Simulation summary

| Formula | Symmetry | Case | Method | Electron affinity [eV] |
|---|---|---|---|---|
| BeZnTe2 | Cm | (010) surface plane, 6.2 Å thick layer | r2SCAN | 3.8 |